- Co₆TaW [#123], (001)-plane biaxial strain: +0.8%: EAM (force field) average volume per atom 12.3 Å³/atom